Simulation summary

Q: What does PBEsol + transition-state theory with r2SCAN vibrations give for AuAl (P21/m) (0.2 at.% excess Al, cell with β = 92°) (remark: the same calculation in r2SCAN missed its lab check on diffusion in compounds; a lower path may exist)?
A: The Arrhenius activation energy at 300 °C of the net-transport (not tracer) diffusivity of Au (across (100)) is 1.74 eV, the log10 of the net-transport (not tracer) diffusivity of Au in cm²/s at 100 °C (across (100)) is -25.9, the log10 of the net-transport (not tracer) diffusivity of Au in cm²/s at 300 °C (across (100)) is -17.7 and the log10 of the net-transport (not tracer) diffusivity of Au in cm²/s at 400 °C (across (100)) is -15.5.